Calculated properties

With rev-vdW-DF2, we obtain for AlH(CH3) on Al-terminated Al3Ta(110) (remark: this method missed its lab check) a ΔE_form with Al(s) and CH4(g) as reference states of 0.04 eV.
Calculations on spinel CuRh2S4 (space group Fd-3m) (r2SCAN structure) with LAK yield a v_F (Fermi-surface average) of 1.79 ×10⁵ m/s.